First-principles data

PBE+D3(BJ) gives ordered In₀.₄Ga₀.₆P(100) surface [Imm2] (4.0 Å film) a computed smallest direct gap of 1.876 eV. Experimentally, In0.4Ga0.6P (alloy, F-43m) has an optical gap of 1.85 eV (continuous film 3-3.5 nm thick on GaP(111), made by In ion implantation and annealing, optical absorption edge extrapolation).